First-principles data

When an unsupported 5-cation-layer Hf0.5Zr0.5O2 (111) slab cleaved from the monoclinic P21/c phase (alternating Hf and Zr planes, 4 O replaced by NH per 49 Å² cell on each surface) is calculated with one-shot HSE06 on r2SCAN+rVV10 orbitals and geometries (remark: not checked against measurements; sensitive to the arrangement of H), the IE shift vs. bare film (from bulk E_v, avg. of both faces) is -1.63 eV.

When an unsupported 6-cation-layer HfO2 (100) slab cleaved from the monoclinic P21/c phase (after adsorption of 3 H2O per 27 Å² on each of the two surfaces) is calculated with one-shot HSE06 on r2SCAN+rVV10 orbitals and geometries (remark: not checked against measurements; some molecules are loosely bound and turn easily; sensitive to the arrangement of H), the IE shift vs. bare film (from bulk E_v, avg. of both faces) is -0.81 eV.

When a free-standing (100) film of 6 cation layers cut from β (C2/m) Ga2O3 (indexed on a 12.2 × 3.0 × 5.8 Å cell, 2×1 cell, with 2 HCl taken up on each face per 35 Å² cell) is calculated with one-shot HSE06 on r2SCAN+rVV10 orbitals and geometries (remark: not checked against measurements; sensitive to the arrangement of H), the IE shift vs. bare film (from bulk E_v, avg. of both faces) is 0.57 eV.

When a free-standing (111) film of 5 cation layers cut from polar orthorhombic (Pca21) ZrO2 (polar axis c, with 1 × (O added as a peroxide) on each face per 46 Å² cell) is calculated with one-shot HSE06 on r2SCAN+rVV10 orbitals and geometries (remark: not checked against measurements; it may have no barrier to the lower form; only metastable), the IE shift vs. bare film (from bulk E_v, avg. of both faces) is 0.02 eV.

When a freestanding corundum-type Al2O3 (α phase, R-3c) nanosheet with (11-20) faces and a thickness of 6 cation layers (1 adsorbed NH3 per face per 36 Å² surface unit cell, indices based on a 4.8 × 4.8 × 13.0 Å unit cell) is calculated with one-shot HSE06 on r2SCAN+rVV10 orbitals and geometries (remark: not checked against measurements; sensitive to the arrangement of H), the IE shift vs. bare film (from bulk E_v, avg. of both faces) is -2.13 eV.

When a free-standing rutile (P42/mnm) TiO2(100) slab with 6 cation layers (2×2 surface unit cell, area 54 Å², NH3 adsorbed on both sides, 1 on each) is calculated with one-shot HSE06 on r2SCAN+rVV10 orbitals and geometries (remark: not checked against measurements; sensitive to the arrangement of H), the IE shift vs. bare film (from bulk E_v, avg. of both faces) is -1.21 eV.

When a free-standing (11-20) film of 10 cation layers cut from wurtzite (P63mc) ZnO (with 1 × (O replaced by NH) on each face per 29 Å² cell) is calculated with one-shot HSE06 on r2SCAN+rVV10 orbitals and geometries (remark: not checked against measurements; sensitive to the arrangement of H), the IE shift vs. bare film (from bulk E_v, avg. of both faces) is -0.84 eV.